formula	symmetry	system	experiment	method	remark	result
triclinic HgCd7Si8As4P12	P1, triclinic	-	-	r2SCANh	-	formation enthalpy -0.3 eV per atom
monoclinic Cu2HgGeTe3Se	Cm, monoclinic	-	-	r2SCAN+rVV10	-	mass per unit volume 6.68 g/cm^3; energy relative to the most stable decomposition products 14 meV per atom; cohesive energy 3.07 eV per atom
rhombohedral Sc3Fe8Al (10-17)	R3m, rhombohedral	-	-	DFT (r2SCAN)	-	E_surf 2.1 J/m²
orthorhombic RbCd2Cl5	Cmcm, orthorhombic	-	-	r2SCAN+rVV10	-	mean atomic volume 26 Å3/atom
CoGaSn	F-43m	interstitial Cl	-	DFT (r2SCAN)	-	ΔV on adding one Cl atom 35.4 Å³; change in total cell magnetisation on addition of one chlorine atom 0.38 μ_B
scheelite-type strontium tungstate	-	-	-	G0W0 from r2SCAN (with r2SCAN's spin-orbit coupling added)	-	computed energy difference between the lowest direct and fundamental quasiparticle gaps (G₀W₀ including spin–orbit coupling) 0.00 eV
cubic LaLuIr4	F-43m, cubic	-	-	DFT (r2SCAN)	-	mean energy for a set of vacant lattice sites 1.60 eV
tetragonal ReGaGe	P4/nmm, tetragonal	-	-	DFT (r2SCAN)	-	mean atomic volume 14 Å3/atom
Y2SiP	Cmcm	-	-	optB86b-vdW	-	formation enthalpy -1.3 eV per atom
tetragonal ZnIn2SnSb4 (103)	I-42m, tetragonal	-	-	r2SCAN+rVV10	-	E_surf 0.7 J/m²
Sc6Se2S3	C2/m	(10-1) surface	-	DFT (r2SCAN)	-	E_surf 0.6 J/m²
2H-SnS2	P-3m1	(0001) surface	SnS2 (P-3m1): ionisation energy 6.44 eV (single crystal, 300 K, slight surface contamination, possible band bending, XPS)	r2SCAN+rVV10	-	ionization energy 7.1 eV
Ir2Pt	P-3m1	-	-	r2SCAN+rVV10	-	mean atomic volume 14 Å3/atom
trigonal Zr6CN2	P-31m, trigonal	-	-	DFT (r2SCAN)	the magnetic order is undecided	net spin moment 0.2 μ_B/atom
orthorhombic ordered Ga0.75Al0.25N (010)	Pmn2_1, orthorhombic	-	-	DFT (r2SCAN)	-	ionization energy 5.9 eV
tetragonal NdScSn	I4/mmm, tetragonal	-	-	DFT (r2SCAN)	-	formation enthalpy -0.8 eV per atom
PtAs2	Pa-3	-	band gap 0.8 eV (thermal gap)	r2SCANh	-	computed VBM–CBM gap 0.8 eV
hexagonal InTaS2	P-6m2, hexagonal	-	-	DFT (PBEsol)	-	net spin moment 0.0 μ_B/atom
trigonal Ba24Zr5RuO36	P-3, trigonal	-	-	DFT (r2SCAN)	the magnetic order is undecided	largest site-resolved magnetic moment 1.19 μ_B; saturation magnetization 0.02 T; energetic preference for ferromagnetism over the lowest-lying alternative ordering 0.0 meV per magnetic atom
monoclinic Sr2ZnO3	C2/c, monoclinic	-	-	hybrid DFT (HSE06)	-	computed Eg (direct) 4.16 eV
HfMoAl6	P4/mmm	-	-	DFT (r2SCAN)	-	mean atomic volume 16 Å3/atom
Mg3ZnO4	Pm-3m	-	-	r2SCAN, without spin-orbit coupling, over all directions	-	effective mass of electrons 0.31 m_0
monticellite (CaMgSiO4)	Pnma	-	-	hybrid DFT (HSE06)	-	computed VBM–CBM gap 6.5 eV
monoclinic Be8Si8Sb15As	C2, monoclinic	-	-	HSEsol	-	mass per unit volume 4.86 g/cm^3; energy relative to the most stable decomposition products 32 meV per atom